Computed values

W2Re10C7 (space group P63/mmc) (element: C) was studied in r2SCAN, initial state alone, where its mean initial-state estimate of the C 1s binding energy equals 284.49 eV and its range of the initial-state estimates of C 1s over the sites equals 0.97 eV.